First-principles data

Task: estimate the r²SCAN result for PdAu2Zn2 [R-3m, rhombohedral] ((0001) biaxial strain, ε = -1.5%).
Answer: out-of-plane strain normal to (0001) 2.035 %

Q: What does PET-OMAD-S (machine-learned potential) give for Ta4Ti2C3 [P3m1, trigonal]?
A: The lowest optical-branch frequency at the BZ center (negative for an imaginary mode) is 47.28 cm-1.

Task: estimate the GGA-PBEsol result for Cu4AlGaS6 [Cm, monoclinic] ((001) biaxial strain, ε = +1.2%) (remark: without LO-TO splitting).
Answer: highest optical phonon frequency at Γ 428 cm-1

Q: What does LAK give for AlB2N3 [I-4m2] (+2.25% biaxial strain in the (110) plane)?
A: The total energy per atom referenced to zero strain is 13.07 meV per atom and the mean in-plane stress σ∥ (positive = tensile) is 12.98 GPa.

Q: What does GGA-PBEsol give for Ti2FeZn3 [R-3m, rhombohedral] (remark: doubtful)?
A: The elastic stiffness c44 is 94.46 GPa, the highest Gamma-point phonon wavenumber of the calculated cell is 376.8 cm-1, the largest local spin magnetic moment μ_spin is 1.674 Bohr magnetons, the VRH Poisson's ratio is 0.243, the polycrystalline longitudinal sound velocity is 5.830 km/s and the S-wave velocity of the polycrystalline material is 3.398 km/s.

Q: What does r²SCAN give for Ti2PtAl5 [Cmmm]?
A: The electron-phonon coupling strength λ is 0.191 and the mean free path of electrons at 300 K is 12.64 nm.

Task: estimate the r²SCAN result for K2HgSe [Fm-3m].
Answer: lowest optical-branch frequency at the BZ center (negative for an imaginary mode) 50.67 cm-1

Task: estimate the r²SCAN result for Fr2Tl3InCl6 [Amm2].
Answer: average high-frequency dielectric constant 3.341 and mean long-wavelength refractive index 1.828